First-principles data

| crystal | symmetry | case | method | remark | log10 of the vacancy concentration per host atom required to trap 50% of the B at 100 °C | log10 of the vacancy concentration per host atom required to trap 50% of the B at 400 °C | log10 of the vacancy concentration per host atom required to trap 50% of the B at 800 °C |
|---|---|---|---|---|---|---|---|
| ruthenium aluminide | No. 221 | bound B–vacancy pair, with the vacancy on the Ru site, | r²SCAN | not checked against measurements | -13.6 | -8.4 | -6.0 |
| OsAl | Pm-3m | B trapped at a vacancy of Al | PBEsol on rescaled r2SCAN geometries | not checked against measurements; the lone vacancy reconstructs, with one Os atom moved from its own site to a site of Al | -31.4 | -17.5 | -11.1 |
| rhodium aluminide | No. 221 | bound B–vacancy pair, with the vacancy on the Al site, | RPBE on rescaled r2SCAN geometries | not checked against measurements | -34.3 | -19.6 | -12.8 |
| CuAl2 | I4/mcm | B trapped at a vacancy of Al | RPBE on rescaled r2SCAN geometries | not checked against measurements | -4.9 | -2.8 | -1.8 |